DFT results

| Crystal | Space group | Method | Remark | Result |
|---|---|---|---|---|
| orthorhombic Al4As4InP | Imm2, no. 44 | BEEF-vdW | - | calculated largest energy gap near the Fermi level 1.470 eV; calculated energy gap between occupied and unoccupied states 1.470 eV |
| orthorhombic Cr2MnO8W | Cmmm, no. 65 | DFT-PBEsol | not the ground state | V/N 9.9 A^3/atom |